Calculated properties

Compound, Symmetry, System, Theory, Remark, Result
PtSe₆SnV, "Cm, no. 8", "sheet, 1-layer", DFT (LDA), -, net magnetization 0.1 Bohr magnetons per atom
Pd2Au2Cu, C2/m, "(110) surface, 3.5 Å film", DFT-PBEsol, -, density of states within about 0.2 eV of the Fermi energy 0.688 states/eV per atom
Ga₂Ir₂La, "P4/nmm, no. 129", "neutral V_Ir (4-fold site), 30-atom simulation cell", DFT-PBEsol, -, density of states within about 0.4 eV of the Fermi energy 0.580 states/eV per atom
NbW3Ni4Ge4, Pm, -, DFT (r2SCAN), -, mean Nb–neighbor distance (16 nearest neighbors) 2.931 Å; mean W–neighbor distance (16 nearest neighbors) 2.919 Å
Cu₆MnO₈, "I4/mmm, no. 139", "Al_Cu, 1 of 12 replaced", r²SCAN+rVV10, doubtful: the result may have an error that comes from the set-up or the analysis, maximum local spin moment 3.621 μ_B
Fe₂O₁₄P₄Pb, "P1̄, no. 2", "F_O (site 1 of 7), 1 of 28 replaced", DFT (r2SCAN), not the ground state, calculated width of the largest electronic gap close to EF 1.641 eV; calculated occupied-unoccupied gap 0.000 eV
N₃TaZn₂(100), "Cmc2₁, no. 36", 9.7 Å thin film, DFT-PBEsol, -, ionization potential (IP) 5.8 eV
AgCu₆, "Immm, no. 71", -, DFT-PBEsol, -, θD from the mean sound velocity 327.1 K
Ti2Ni, Fd-3m, "V substituting for Ti (6-fold site), 1 in 16", DFT (LDA), doubtful: it includes the strain energy of another functional's geometry, energy of substitution 0.2 eV
ScZn₂(101̄0), "P6₃/mmc, no. 194", 9.0 Å thin film, DFT (r2SCAN), -, avg. NN distance rNN 2.700 Å; film thickness (nucleus to nucleus) 7.824 Å; smallest interatomic separation 2.534 Å
Al₁₂Co₂IrPt, "Pm, no. 6", -, PET-OMat-S (machine-learned potential), -, heat of formation -0.1 eV atom⁻¹
MnFe4Ni, Amm2, "(010) surface, 5.7 Å film", DFT (r2SCAN), -, net magnetization 2.8 Bohr magnetons per atom
AsGeNiZr(100), "P4/nmm, no. 129", 7.4 Å thin film, DFT (r2SCAN), -, surface formation energy 1.6 J m⁻²
LaRu₂Si₂Sr, "P4mm, no. 99", -, DFT (LDA), -, density of states within about 0.4 eV of the Fermi energy 0.641 states/eV per atom
Fe₂NiPd₃(100), "C2/m, no. 12", 15.8 Å thin film, DFT (r2SCAN), -, density of states within about 0.2 eV of the Fermi energy 0.659 states/eV per atom; DOS spin polarization near EF -61.26 %; maximum local spin moment 3.520 μ_B
BeMgP₄Sn₂, "I4̄, no. 82", -, DFT-PBEsol, -, cell volume per atom 22 Å3/atom